Computed values

PBE0-D3(BJ)//ωB97X-D3(BJ) gives the gas-phase ion-pair formation e⁻ + InCl3(NCMe) → InCl3⁻ + MeCN⁺ + e⁻ (NCMe: acetonitrile) (remark: not checked against measurements) a 0 K thermochemical threshold energy of 10.26 eV.

PBE0-D3(BJ)//ωB97X-D3(BJ) predicts that dissociative electron ionisation of an isolated CFClBrI molecule into CFBrI⁺, atomic chlorine and 2 outgoing electrons has a 0 K thermochemical threshold energy of 10.91 eV.

PBE0-D3(BJ)//ωB97X-D3(BJ) predicts that dissociative ionization of gaseous SiH(NiPr2) to SiH⁺ + NiPr2 + 2e⁻ by electron impact (remark: not checked against measurements) has a 0 K thermochemical threshold energy of 11.97 eV.

ωB97M-V//ωB97X-D3(BJ) predicts that the dissociative attachment process e + WO2Cl2 → Cl⁻ + WO2Cl in the gas phase (remark: not checked against measurements) has a 0 K thermochemical threshold energy of 0.96 eV.